DFT (r2SCAN) gives RbCdInIBr5 (P1, no. 1) an avg. distance from I to its 2 NNs of 2.937 Å.

r²SCAN+D3(BJ)-ATM predicts that a (010)-oriented Y3Sc2InN6 surface (Cmmm, no. 65) (thickness t = 7.1 Å) has a theoretical bandgap of 1.56 eV.